Calculated properties

Ag1 Cs2 O4 Pt1 in Amm2 by HSE06 hybrid DFT => calculated VBM–CBM gap 1.33 eV